DFT results

P on Si's site with added H near the interface of HfO2/SiO2 on Si(001), 3.1 Å below the upper SiO₂/Si(001) interface (interface 1), in the Si; HSE06 (remark: one site in one model; the passivant doesn't stay bonded at the defect; not checked against measurements); binding energy (positive if bound) relative to interstitial H 6.5 Å into the Si (Fermi level at the VBM of Si): -0.34 eV; binding energy (positive if bound) relative to interstitial H 6.5 Å into the Si (Fermi level at mid-gap of Si): 0.49 eV; binding energy (positive if bound) relative to interstitial H 6.5 Å into the Si (Fermi level at the CBM of Si): 0.94 eV